Calculated properties

Q: What does DFT (r2SCAN) give for Cl_Mo substitutional defect at the coincidence-site interface of tetragonal-phase MoSi<sub>2</sub>(110) and Ti-terminated TiN(111) (one solute atom per 0.71 nm², matched at 4:9 surface cells, rotated by 0.1°, TiN strained by 0.9% and 0.6%) (remark: this method missed its lab check; an idealized interface, with no sites tried inside the TiN; the conductor would break within itself first)?
A: The change in ideal work of separation per segregant atom, Rice-Wang thermodynamic model, segregant on the TiN fracture surface (negative if embrittling) is -5.33 eV and the segregation-induced change in W<sub>sep</sub> per unit area (solute staying on the TiN fracture surface) is -1.21 J m⁻².

Task: estimate the r2SCAN+rVV10 result for a RuO<sub>2</sub>(101)/PbZr<sub>0.5</sub>Ti<sub>0.5</sub>O<sub>3</sub>(001)/RuO<sub>2</sub>(101) capacitor (P4mm film, O-terminated electrodes) under short-circuit conditions (11 cation planes thick, ending in PbO, ordered alloy, rutile RuO2 strained to fit the film, single domain, planes counted from the interface that the polarization points away from) (remark: not checked against measurements; the electrode is strained by up to 5.5%; an interface reacted).
Answer: Bader charge averaged over the cations in cation plane 7 1.40 e, Bader charge averaged over the cations in cation plane 8 2.46 e, Bader charge averaged over the cations in cation plane 9 1.39 e, Bader charge averaged over the cations in cation plane 10 2.47 e and Bader charge averaged over the cations in cation plane 11 1.33 e

Q: What does DFT (r2SCAN) give for a B substitutional on N (B<sub>N</sub>) in wurtzite InN?
A: The distance between B and its nearest neighbor N in the +2 charge state is 1.30 angstrom and the off-center displacement of B (charge state +2) is 2.99 angstrom.

Task: estimate the ωB97M-V//ωB97X-D3(BJ) result for gaseous ZrCl2Br2 (name: dibromodichlorozirconium).
Answer: Br 4p component of the MO emptied upon vertical ionization 94 %, Cl 3p component of the MO emptied upon vertical ionization 5 % and rms radius of the hole orbital for vertical ionization 2.4 angstrom

Q: What does r2SCAN+rVV10 give for monoclinic (P21/c) HfO<sub>2</sub> with Al on 3.12% and Gd on 3.12% of cation sites and compensating vacancies on 1.56% of O sites (stress-free, one quasi-random Hf30AlGdO63 cell) (remark: not checked against measurements)?
A: The mean optical dielectric constant is 4.52.

Q: What does hybrid DFT (HSE06) give for interstitial B in diamond cubic Si (Fd-3m) (in its lowest form at each charge)?
A: The (+1/-1) thermodynamic transition level above the valence band edge is 0.88 eV, the pressure coefficient of the (+1/-1) transition level relative to the valence band maximum is 13 meV/GPa and the d[E<sub>C</sub> − ε(+1/-1)]/dP is -31 meV/GPa.

Task: estimate the r2SCAN+rVV10 result for a free-standing (001) slab of polar orthorhombic (Pca21) HfO<sub>2</sub> with 6 cation layers (polar axis c, with 2 × (O added as a peroxide) on each face per 26 Å² cell, faces named by its polarization as cut) (remark: not checked against measurements; the film left that phase as it relaxed, and what it became depends on the search).
Answer: cation layer 1 effective coordination number (layers numbered from the +P face) 6.6, cation layer 2 effective coordination number (layers numbered from the +P face) 6.5, cation layer 3 effective coordination number (layers numbered from the +P face) 6.6, cation layer 4 effective coordination number (layers numbered from the +P face) 6.6, cation layer 5 effective coordination number (layers numbered from the +P face) 6.5 and cation layer 6 effective coordination number (layers numbered from the +P face) 6.6

Task: estimate the DD-r2SCAN result for C in an interstitial position (C<sub>i</sub>) in w-AlN (net spin 0 μB at charge +4 and 1 μB at charge +3) (remark: one charge is never the lowest (negative U); the same atoms are lower as another defect; an unsure charge correction; such barriers missed their lab check, and real ones can be far lower).
Answer: Marcus activation energy for electron capture by the defect in charge state +4 2.23 eV, classical h⁺ capture barrier (CCD curve crossing, q<sub>initial</sub> = +3) 0.00 eV and Marcus-theory energy barrier to hole capture, initial charge +3 0.01 eV

Q: What does r2SCAN+rVV10 give for In-doped polar orthorhombic ZrO<sub>2</sub> (Pca2₁) with In on 6.25% of cation sites and charge-compensating vacancies on 1.56% of O sites ((111) film at +2% biaxial strain, one quasi-random Zr30In2O63 cell, single domain, axis 1 the long one and 3 along the polarization as counted from fluorite) (remark: not checked against measurements)?
A: The piezoelectric strain coefficient d<sub>33</sub>,f of a clamped thin film, normal to the film plane is 0.28 pm/V.

Task: estimate the rev-vdW-DF2 result for a pseudomorphic V overlayer on bare θ-TaN(0001)-Ta (remark: the same calculation in r2SCAN+rVV10 missed its lab check on wetting; a layer relaxed to another structure in this method).
Answer: formation energy per atom of monolayer 1 relative to the unstrained bulk metal (negative = wetting) 0.21 eV, energy per atom to add ML 2, referenced to strain-free bulk metal -0.09 eV, energy per atom to add ML 3, referenced to strain-free bulk metal 0.25 eV and energy per unit area to cover the bare substrate with one monolayer taken from the bulk metal 0.44 J m⁻²

Task: estimate the DFT (r2SCAN) result for an O atom (bonded to 2 In and 2 Zn; 3.26 Å from the defect) at an O vacancy holding one H (charge -1; as H on metal; the missing O was bonded to 3 In and 1 Zn; nearest metals In at 1.8 Å, In at 2.0 Å, Zn at 2.1 Å, In at 3.2 Å and In at 3.4 Å) in a-In-Zn-O (cation ratio In:Zn = 2:1) (remark: such values missed their lab check; a learned potential made the glass; it may ionize in a larger cell; metals trap two of the electrons, and in HSE06 such forms are almost never as stable as charge +1; includes a lasting rearrangement of the glass).
Answer: NQCC C_Q for ¹⁷O 1.90 MHz and η<sub>Q</sub> 0.88

Task: estimate the optB88-vdW//r2SCAN+rVV10 result for the reaction O-H* + SiH3Cl → O-SiH2Cl* + H2 on amorphous Al<sub>2</sub>O<sub>3</sub> with 7.2 OH/nm² (1.11 nm² cell) (remark: not checked against measurements; one patch of a glass that a learned potential made; other bonds change too; the slab has a lower form).
Answer: reaction energy before product desorption, relative to the separated reactants -1.27 eV, ΔE<sub>r</sub> for non-interacting reactants going to non-interacting products -1.22 eV and desorption energy of the gaseous by-product 0.06 eV

Task: estimate the HSE06 on r2SCAN geometries result for hexagonal GaN (P63mc) in which Zn substitutes for 2.08% of the Ga (dopant concentration 9.2×10²⁰ cm⁻³) (periodic array of neutral dopants, at the undoped r2SCAN lattice, no spin-orbit coupling) (remark: this method missed its lab check).
Answer: increase in the optical gap ΔE<sub>g</sub>,opt (undoped host, rigid bands, equal hole density) 0.245 eV, m<sub>opt</sub> (pristine host, rigid-band model, equal hole density) 1.38 m_e and unscreened free-carrier plasma energy from rigid emptying of the undoped host's valence bands to the same hole concentration 0.957 eV

Q: What does r2SCAN+rVV10 give for Co-doped polar orthorhombic HfO<sub>2</sub> (Pca2₁) with Co on 6.25% of cation sites and charge-compensating vacancies on 3.12% of O sites (stress-free, one quasi-random Hf30Co2O62 cell, single domain, axis 1 the long one and 3 along the polarization as counted from fluorite)?
A: The e33 (clamped-ion) is 0.56 C/m2, the relaxed-ion minus clamped-ion piezoelectric constant e33 is -1.71 C/m2 and the clamped-ion C33 is 438 GPa.

Q: What does PBEsol ΔSCF on r2SCAN+rVV10 geometries give for a surface Ru atom (bonded to 9 Ru, and to Cl and W of the adsorbate; 0.1 Å above the adsorbate-free surface's top heavy atom; one of 2 alike) beside intact adsorbed WCl5 on clean Ru(0001) surface (coverage 0.99 per nm²) (remark: its lab check passed, but had no case like this; at best metastable, as a reacted form is lower)?
A: The Ru 3d5/2 binding energy (referenced to the Fermi level, calibrated to one measured line) is 279.82 eV and the Ru 3d5/2 core-level shift with respect to the substrate line is -0.17 eV.

Task: estimate the ωB97M(2)//PBE0-D3(BJ) result for the gas-phase reaction GeCl3(acac) → GeCl3 + acac (acac: acetylacetonato) (remark: not checked against measurements).
Answer: bond dissociation enthalpy, ΔH_298 301.3 kJ/mol

Task: estimate the r2SCAN ΔSCF on r2SCAN+rVV10 geometries result for a Cl atom (in Cl2Ge; bonded to Ge) of reacted GeCl4 (split into Cl3Ge (on Ni and Si) and Cl (on Si)) on clean NiSi(010) (Pnma setting, b the shortest axis) (coverage 0.89 per nm²) (remark: not checked against measurements; the thin slab distorts; the surface is metastable, as it has a lower form; other products may be lower; a charge-transfer final state, so the main line may lie higher).
Answer: Cl 2p3/2 CLS vs. Ge-bonded Cl in gas-phase GeCl<sub>4</sub> (WF of the adsorbate-free surface added) -3.03 eV and Cl 2p3/2 final-state shift (screening part only) vs. Ge-bonded Cl in GeCl<sub>4</sub>(g), after adding the adsorbate-free surface work function -2.51 eV

Q: What does ωB97M-V/SMD//B3LYP-D4 with 12 explicit outer waters give for the solution-phase equilibrium [PbF(H2O)3]⁺ ⇄ [PbF(OH)(H2O)2] + H⁺ (solvent: water) (remark: this method missed its lab check; the method's mean absolute error on like measurements is 1.6 log units)?
A: The pKa (25 °C) is 5.9 and the standard free energy of reaction (ΔG°_r, 25 °C) is 33.5 kJ/mol.

Task: estimate the RPBE//rev-vdW-DF2 result for the reaction CH3CHCH* → CH2CHCH* + H* on Al/Ir-terminated IrAl(110) (remark: not checked against measurements).
Answer: ΔE<sub>rxn</sub> (species adsorbed separately) 0.19 eV

Q: What does PBE0-D3(BJ)/SMD//B3LYP-D4 give for the oxidation of the Si–Ge bond in the SiGe cluster model Si(GeH<sub>3</sub>)(OH)<sub>2</sub>-GeH<sub>3</sub> by HOCl in aqueous solution (3 further explicit waters, etchant at 1 mol/L, multistep oxidation) (remark: this method missed its lab check)?
A: The Gibbs free energy of association of the separated reactants into the reactant complex at 25 °C is 16.5 kJ/mol, the Gibbs energy of the addition intermediate at 25 °C measured from the isolated reactants is 65.0 kJ/mol, the Gibbs energy of the second transition state relative to the separated reactants (Ge-O forms, Si-Ge breaks and O-Cl breaks, 25 °C) is 72.9 kJ/mol and the product-complex free energy at 25 °C, referenced to the free reactants is -382.1 kJ/mol.

Task: estimate the DFT (r2SCAN) result for a Ga atom (bonded to 5 O; to 4 O without the defect; 2.94 Å from the defect) at interstitial H (charge +1; as a hydroxyl; nearest metals In at 2.6 Å, In at 2.6 Å, In at 2.7 Å, Ga at 2.8 Å and Ga at 2.9 Å) in non-crystalline In–Ga–Zn oxide with [In]:[Ga]:[Zn] = 3:1:2 (remark: such values missed their lab check; a learned potential made the glass).
Answer: C_Q (e²qQ/h) of ⁷¹Ga -6.1 MHz and η<sub>Q</sub> 0.83

Q: What does r2SCAN+rVV10 give for the reaction Mo(CO)6* → Mo(CO)6(g) at the added Mo atom (originally bonded to 4 Mo) on adatom on Mo(110) (1.75 nm² cell) (remark: not checked against measurements; a state may be metastable)?
A: The energy to desorb the etch product is 5.39 eV.

Task: estimate the DFT (r2SCAN) result for germanium-doped Hf<sub>0.5</sub>Zr<sub>0.5</sub>O<sub>2</sub> in the polar Pca2_1 phase, Ge on 6.25% of cation sites ((001) film at +1% biaxial strain, one quasi-random Hf15Zr15Ge2O64 cell) (remark: not checked against measurements).
Answer: orientationally averaged static dielectric constant, clamped cell 27.3, film k value (static, out-of-plane, fixed strain) 29.7, mean optical dielectric constant 4.80, static relative permittivity ε<sub>r</sub> along the long axis a at constant strain 20.2, κ along b (static, fixed strain) 31.9 and polar-axis (c) static dielectric constant, strain-clamped 29.7

Task: estimate the harmonic transition-state theory on RPBE//rev-vdW-DF2 result for CH<sub>4</sub>* -> CH<sub>3</sub>* + H* on γ-TiAl(110) with Al termination.
Answer: lg(k<sub>fwd</sub>/s⁻¹) at 200 °C -7.0, lg(k<sub>fwd</sub>/s⁻¹) at 300 °C -4.0, lg(k<sub>fwd</sub>/s⁻¹) at 400 °C -1.9 and log10 of the reaction probability per gas-surface collision at 300 °C -16.9